Computed values

Compound; System; Functional; Remark; ZPE correction to the reaction energy (separated reactants → product) [eV]
hydrogen-passivated Si₀.₅Ge₀.₅(100)-2×1 surface with a single H bonded to every dimer atom; etch step F2(g) → F (on a further Si) + F (on the site's own Si), with the surface's Ge-Si (the named bond) parted, and Ge-H formed (the first reaction of F2 near the Si-Ge back bond of (*Ge)2(*GeH)SiH), near the site: one Ge that starts bonded to Si at 2.39, Si at 2.40, Si at 2.44 and Ge at 2.45 Å, 1.22 nm² cell; r2SCAN+rVV10; one random arrangement of the alloy; 0.04